{"formula": "UReC2", "sg": "Pnma", "xc": "r2SCAN", "electric field gradient V_zz at Re [×10²¹ V/m²]": 22.9, "η_Q(Re)": 0.61, "Re NQCC (absolute value) [MHz]": 1073, "Re NQR frequency ν_NQR (highest line) [MHz]": 303}
{"formula": "MgPt2Au", "sg": "I4/mmm", "xc": "r2SCAN", "electric field gradient V_zz at Mg [×10²¹ V/m²]": -0.69, "η_Q(Mg)": 0.00, "Mg NQCC (absolute value) [MHz]": 3.31, "Mg NQR frequency ν_NQR (highest line) [MHz]": 0.993}
{"formula": "tetragonal silver zinc tin sulfide Ag2ZnSnS4", "sg": "I-4", "xc": "r2SCAN", "electric field gradient V_zz at Zn [×10²¹ V/m²]": -0.29, "η_Q(Zn)": 0.00, "Zn NQCC (absolute value) [MHz]": 0.847, "Zn NQR frequency ν_NQR (highest line) [MHz]": 0.254, "electric field gradient V_zz at Sn [×10²¹ V/m²]": -0.67, "η_Q(Sn)": 0.00}
{"formula": "monoclinic yttrium gold sulfide Y6Au2S", "sg": "P21/c", "xc": "r2SCAN", "electric field gradient V_zz at S [×10²¹ V/m²]": 0.87, "η_Q(S)": 0.99, "S NQCC (absolute value) [MHz]": 1.47, "S NQR frequency ν_NQR (highest line) [MHz]": 0.845}
{"formula": "monoclinic lanthanum zinc germanide LaZn3Ge2", "sg": "C2/m", "xc": "r2SCAN", "electric field gradient V_zz at La [×10²¹ V/m²]": 3.84, "η_Q(La)": 0.60, "La NQCC (absolute value) [MHz]": 19.1, "La NQR frequency ν_NQR (highest line) [MHz]": 3.95}
{"formula": "CuNiTe3", "sg": "Cmc21", "xc": "r2SCAN", "electric field gradient V_zz at Cu [×10²¹ V/m²]": 1.25, "η_Q(Cu)": 0.62, "Cu NQCC (absolute value) [MHz]": 6.67, "Cu NQR frequency ν_NQR (highest line) [MHz]": 3.54, "electric field gradient V_zz at Ni [×10²¹ V/m²]": 1.47, "η_Q(Ni)": 0.45}
{"formula": "monoclinic Rb2US2Cl4", "sg": "C2/m", "xc": "r²SCAN+rVV10", "electric field gradient V_zz at S [×10²¹ V/m²]": 0.28, "η_Q(S)": 0.55, "S NQCC (absolute value) [MHz]": 0.469, "S NQR frequency ν_NQR (highest line) [MHz]": 0.246, "electric field gradient V_zz at Cl [×10²¹ V/m²]": 4.98, "η_Q(Cl)": 0.95}
{"formula": "MnPtPaO6", "sg": "C2/c", "xc": "r2SCAN", "electric field gradient V_zz at Mn [×10²¹ V/m²]": -2.47, "η_Q(Mn)": 0.60, "Mn NQCC (absolute value) [MHz]": 19.7, "Mn NQR frequency ν_NQR (highest line) [MHz]": 5.56}
{"formula": "cubic cobalt aluminum sulfide Co4AlS8", "sg": "F-43m", "xc": "r2SCAN", "electric field gradient V_zz at Co [×10²¹ V/m²]": -2.35, "η_Q(Co)": 0.00, "Co NQCC (absolute value) [MHz]": 23.8, "Co NQR frequency ν_NQR (highest line) [MHz]": 5.11, "electric field gradient V_zz at Al [×10²¹ V/m²]": 0.00}
{"formula": "Sr2Au4Zn3Si", "sg": "P-4m2", "xc": "r2SCAN", "electric field gradient V_zz at Sr [×10²¹ V/m²]": -0.48, "η_Q(Sr)": 0.93, "Sr NQCC (absolute value) [MHz]": 3.52, "Sr NQR frequency ν_NQR (highest line) [MHz]": 0.544, "electric field gradient V_zz at Si [×10²¹ V/m²]": -1.37, "η_Q(Si)": 0.00}
{"formula": "tetragonal calcium niobium platinum silicide Ca2NbPt3Si4", "sg": "P-4m2", "xc": "r2SCAN", "electric field gradient V_zz at Ca [×10²¹ V/m²]": 0.85, "η_Q(Ca)": 0.64, "Ca NQCC (absolute value) [MHz]": 0.839, "Ca NQR frequency ν_NQR (highest line) [MHz]": 0.172, "electric field gradient V_zz at Nb [×10²¹ V/m²]": 2.36, "η_Q(Nb)": 0.00}
{"formula": "orthorhombic potassium vanadium chloride KVCl5", "sg": "Imm2", "xc": "r²SCAN+U+rVV10", "electric field gradient V_zz at K [×10²¹ V/m²]": -1.15, "η_Q(K)": 0.56, "K NQCC (absolute value) [MHz]": 1.68, "K NQR frequency ν_NQR (highest line) [MHz]": 0.884, "electric field gradient V_zz at V [×10²¹ V/m²]": 8.12, "η_Q(V)": 0.76}